DFT results

formula & case & theory & remark & result \\
\hline
nitrogen substituting for oxygen in amorphous indium gallium oxide with In:Ga = 1:5 & at an O site originally bonded to Ga at 1.91 Å, Ga at 2.06 Å, Ga at 2.07 Å, In at 2.33 Å, Fermi level at the conduction band minimum, against ½N2 and ½O2 & r2SCAN meta-GGA & a learned potential made the glass; not checked against measurements, and a related check on crystals missed; one site in one model & charged-state formation energy (q = +1) 6.20 eV; charged-state formation energy (q = -1) 3.33 eV \\
CH$_3$C(C)CH$_2$ on Ru(10$\bar{1}$5) & - & rev-vdW-DF2 & this method missed its lab check & formation energy w.r.t. CH$_4$(g) + H$_2$(g) 2.12 eV \\
NHCHCHN on Al/Ni-terminated NiAl(110) & - & rev-vdW-DF2 & this method missed its lab check & E$_f$ [NH$_3$(g)/CH$_4$(g)/H$_2$(g) reference] 2.52 eV \\
CH$_3$C(CH)OH on Ir(111) & - & rev-vdW-DF2 & this method missed its lab check; some starts fell apart, so it may be short-lived & E$_f$ [CH$_4$(g)/H$_2$O(g)/H$_2$(g) reference] 2.22 eV \\
BN(CH3)2 adsorbed on Mo(111) & - & rev-vdW-DF2 & this method missed its lab check & formation energy w.r.t. BH$_3$(g) + NH$_3$(g) + CH$_4$(g) + H$_2$(g) -0.95 eV \\
Sc(CH$_3$)Br$_2$ on Al/Sc-terminated Al$_3$Sc(111) & - & r2SCAN+rVV10//rev-vdW-DF2 & the same calculation in rev-vdW-DF2 missed its lab check & reaction energy to form it from solid scandium and gaseous HBr, CH$_4$ and H$_2$ -5.21 eV \\
substitutional F at the O site in amorphous InGaZnO$_4$ & at an O site originally bonded to Ga at 1.86 Å, Zn at 1.97 Å, In at 2.21 Å, Fermi level at the conduction band minimum, against ½F2 and ½O2 & r2SCAN meta-GGA & a learned potential made the glass; not checked against measurements; one site in one model & charged-state formation energy (q = +1) -0.83 eV \\
HCOO on Rh(111) & - & RPBE//rev-vdW-DF2 & the same calculation in rev-vdW-DF2 missed its lab check & E$_f$ [H$_2$O(g)/CH$_4$(g)/H$_2$(g) reference] 2.00 eV \\
Hf(HN(CH3)2)(NH) adsorbed on Hf/N-terminated HfN(100) & - & optB88-vdW//rev-vdW-DF2 & the same calculation in rev-vdW-DF2 missed its lab check; the program warned about an electronic state & reaction energy to form it from solid hafnium and gaseous CH$_4$, NH$_3$ and H$_2$ 0.33 eV \\
missing O atom near the interface of amorphous Al$_2$O$_3$ with amorphous InGaZn$_4$O$_7$ & 3.8 Å into the amorphous InGaZn4O7 from interface 2, at a site bonded to 1 Ga + 1 In + 1 Zn, Fermi level at the VBM of amorphous InGaZn4O7, against O2 molecules & HSE06 hybrid DFT & one site in one model; the defect moves or rebonds away from this site; a nearby site is lower; a lower state of another sort isn't counted; not converged with the cell's size; a lower structure may be missing; not checked against measurements & ΔH$_f$ (q = +2) 0.29 eV \\
CH$_2$CCHC on Ni/Si-terminated NiSi(111) & - & rev-vdW-DF2 & this method missed its lab check & formation energy w.r.t. CH$_4$(g) + H$_2$(g) 4.54 eV \\
CH$_3$N(CH$_3$)CHC(CH$_2$)O on Cu(111) & - & RPBE//rev-vdW-DF2 & the same calculation in rev-vdW-DF2 missed its lab check & formation energy w.r.t. CH$_4$(g) + H$_2$O(g) + NH$_3$(g) + H$_2$(g) 8.02 eV \\